First-principles data

Crystal  Space group  System  Theory  Remark  Result
SrMgPdGe2 (100)  I-4m2, No. 119  slab thickness = 8.6 Å  r²SCAN+rVV10  doubtful  density of states within about 0.2 eV of the Fermi energy 0.461 states/eV per atom
ordered CaPtSi0.5Ge0.5  P2_1, No. 4  -  BEEF-vdW  -  ΔEf -0.87 eV atom⁻¹